Computed values

| Crystal | Symmetry | Method | G-modulus [GPa] | Young's modulus of elasticity [GPa] |
|---|---|---|---|---|
| AcNi2Ge | Pnma, No. 62 | DFT (r2SCAN) | 35 | 93 |